{"formula": "monoclinic GaIn4BSb6", "sg": "Cm, No. 8", "xc": "DFT-r2SCAN", "remark": "doubtful: the result may have an error that comes from the set-up or the analysis", "d_avg (Sb site to first-shell neighbours) [Å]": 2.705}
{"formula": "monoclinic TaSbO", "sg": "C2/m, No. 12", "xc": "DFT-PBEsol", "d_avg (Sb site to first-shell neighbours) [Å]": 2.838}
{"formula": "SbBN2", "sg": "Cm", "xc": "rVV10", "remark": "doubtful: the result may have an error that comes from the set-up or the analysis", "d_avg (Sb site to first-shell neighbours) [Å]": 2.208}